Simulation summary

At the r2SCAN+rVV10//rev-vdW-DF2 level, SiHCl₃ adsorbed on the Si-terminated (101̄1) surface of hexagonal MoSi₂ (remark: the same calculation in rev-vdW-DF2 missed its lab check on binding energies) shows a ΔG_ads (harmonic approximation, 200 °C, 10 Pa) of 0.77 eV, a ΔG_ads (harmonic approximation, 300 °C, 10 Pa) of 1.00 eV and a ΔG_ads (harmonic approximation, 400 °C, 10 Pa) of 1.23 eV.